DFT results

crystal & method & energy per atom referenced to the R3m structure [meV atom⁻¹] \\
\hline
rock salt carborundum & GFN1-xTB (tight binding) & 823.2 \\